Compound & Space group & Theory & Result \\
\hline
Zr$_2$InBa$_3$O$_9$ & #164 & DFT-r2SCAN & electron occupation of the 5p subshell per barium atom 5.9; DOS-weighted average of E − E$_F$ over occupied Ba 5p states -10.53 eV; electron occupation of the 5s subshell per indium atom 0.5; DOS-weighted average of E − E$_F$ over occupied In 5s states -4.73 eV; electron occupation of the 5p subshell per indium atom 0.7; DOS-weighted average of E − E$_F$ over occupied In 5p states -2.85 eV \\
C5H11CoNO7S & P21 & r2SCAN+rVV10 & electron occupation of the 2p subshell per carbon atom 2.3; occupied C 2p band centre relative to the VBM -6.93 eV; electron occupation of the 2p subshell per oxygen atom 4.9; occupied O 2p band centre relative to the VBM -5.37 eV; electron occupation of the 3p subshell per sulfur atom 3.9; occupied S 3p band centre relative to the VBM -3.58 eV \\